Simulation summary

Calculations on the gas-phase ion-pair formation e⁻ + SiH(NMe2) → SiH⁺ + NMe2⁻ + e⁻ with r²SCAN-D4//ωB97X-D3(BJ) (remark: not checked against measurements) yield a thermodynamic threshold energy at 0 K of 11.66 eV.
Calculations on the gas-phase dissociative electron attachment e⁻ + OiPr → iPr⁻ + O (parent molecule: isopropoxyl radical) with r²SCAN-D4//ωB97X-D3(BJ) (remark: not checked against measurements) yield a thermodynamic threshold energy at 0 K of 4.34 eV.
Calculations on cluster of 2 Ir atoms on freestanding single-layer MoS2 with one S vacancy per 16 top-layer S sites (unreacted with the surface) with rev-vdW-DF2 (remark: the same calculation in r2SCAN+rVV10 missed its lab check; only one of the forms has an atom in the vacancy) yield an energy of the heaped or upright form less the flat-lying form of 3.19 eV.
With rev-vdW-DF2, we obtain for As_Rh in RhAl(110) (Al/Rh-terminated, site depth 0.2 Å) (As does not stay on-site when relaxed) a Δz of As from the topmost clean-surface atoms (positive outward) of 1.26 Å, a distance of As from the ideal lattice position of 1.67 Å, a shortest d(As–Rh) of 2.52 Å, a shortest d(As–Al) of 2.59 Å, an AIM atomic charge q_As of -0.80 e and a maximum host-atom displacement Δr_max of 0.10 Å.
With transition-state theory on PBE0-D3(BJ), we obtain for the gas-phase reaction Hf(nPr)(OMe)3 → HfH(OMe)3 + propene (remark: not checked against measurements) a common logarithm of the unimolecular rate coefficient in the high-pressure limit (s⁻¹), 200 °C of -2.7, a common logarithm of the unimolecular rate coefficient in the high-pressure limit (s⁻¹), 300 °C of 0.1 and a common logarithm of the unimolecular rate coefficient in the high-pressure limit (s⁻¹), 400 °C of 2.1.
Calculations on gaseous [In(OMe)]2 with PBE0-D3(BJ) yield a dipole moment of 0.03 D, an energy of the highest occupied molecular orbital of -5.75 eV, a theoretical H-L gap of 4.67 eV, an E_ZPE of 215.5 kJ/mol, a S°(298 K) of 443 J/(mol K) and a wavenumber of the strongest IR-active mode in the harmonic approximation of 1105 cm⁻¹.
With PBE0-D3(BJ)//ωB97X-D3(BJ), we obtain for the gas-phase dissociation Nb(NtBu)Br2 → Nb(NtBu)Br + Br (remark: not checked against measurements) a bond dissociation energy (BDE) at 0 K of 4.27 eV.
Calculations on the gas-phase dissociation BMe2(OtBu) → BMe(OtBu) + CH3 with r²SCAN-D4//ωB97X-D3(BJ) (remark: not checked against measurements) yield a bond dissociation energy (BDE) at 0 K of 3.88 eV.
Calculations on Zn incorporated on the Si sublattice in zinc-blende Ge0.5Si0.5 (No. 216) with hybrid DFT (HSE06) (remark: may be too deep) yield a (1−/0) charge transition level above the VBM of 0.31 eV, a (1−/0) charge transition level below the CBM of 0.79 eV, a (2−/1−) charge transition level above the VBM of 0.59 eV and a (2−/1−) charge transition level below the CBM of 0.50 eV.
Calculations on an ordered monolayer of the carboxylic acid C19H38O2 (R-COOH → RCOO* + ½ H2, R = octadecyl) on bare Cu(100) (4.51 molecules per nm², 2 per cell) with r²SCAN+rVV10 on rev-vdW-DF2 geometries (remark: not checked against measurements) yield a grafting energy per molecule from the vapour onto the ungrafted surface (favourable when negative) of -2.65 eV and a Φ_bare of 4.65 eV.
Calculations on the gas-phase dissociative ionization e⁻ + Mn(EtCp) → Mn⁺ + EtCp + 2 e⁻ with r²SCAN-D4//ωB97X-D3(BJ) (remark: not checked against measurements) yield a thermodynamic threshold energy at 0 K of 9.72 eV.
Calculations on an In atom (with a share of the trapped electrons; neighbours O at 2.06, 2.15 and 2.16 Å; nearest metal In at 2.87 Å; 1.28 Å from the defect) at an O vacancy holding one H (charge -1; as H on metal; the missing O was bonded to 2 In and 2 Zn; nearest metals In at 1.3 Å, In at 1.7 Å, In at 2.8 Å, Zn at 3.8 Å and Ga at 3.8 Å) in non-crystalline In–Ga–Zn oxide with [In]:[Ga]:[Zn] = 3:1:2 with LAK ΔSCF on r²SCAN geometries (remark: not checked against measurements; a learned potential made the glass; metals trap two of the electrons, and in HSE06 such forms are almost never as stable as charge +1; without the cell's charged background, about 0.2 eV higher per unit of positive charge) yield a XPS chemical shift ΔEb of the In 3d level relative to its mean in the defect-free film of -0.55 eV.
With DFT (r2SCAN), we obtain for a freestanding [110]-oriented nanowire, 1.28 nm in diameter, of cubic Al (No. 225) (23-atom repeat unit) (remark: this method missed its lab check on elements' work functions) a work function Φ of 4.19 eV.
Calculations on an As dangling bond with one As, one Ga and one In back-bond near the Al2O3/As-terminated In0.5Ga0.5As(001) interface (1.4 Å into the In0.5Ga0.5As from interface 2, the lower As-terminated (001) face of In0.5Ga0.5As against Al2O3, total charge 0, reaction: among the atoms of As• + HCl, a step that breaks As-H and forms As-H) with HISS (remark: one path at one site in one model; a more direct path may be much lower; the dangling bond's spin starts on another atom; not checked against measurements) yield a saddle-point energy relative to the neutral dangling bond and HCl at infinite separation of 0.75 eV.
Calculations on the Ta/Ru interface with (110)_bcc ∥ (0001)_hcp (energetically preferred of 3 small samples, layers given bottom to top with 9 and 11 surface cells, strained no more than 0.1%, upper close-packed rows at 5° to the lower, approx. 25% of atoms randomly exchanged between the two atomic layers at the interface) with DFT (PBEsol) (remark: the same calculation in r2SCAN missed its lab check; the mixing is imposed, and needn't be stable) yield an interfacial work of adhesion between the Ta underlayer and the Ru overlayer, with the demixing contribution included of 5.94 J/m^2.
Calculations on gaseous Nb(OMe) (name: methoxoniobium) with B2GP-PLYP-D3(BJ)//ωB97X-D3(BJ) (remark: the triplet is spin-contaminated, so the true gap may differ much) yield a relative electronic energy of the triplet (quintet = 0) of 0.22 eV.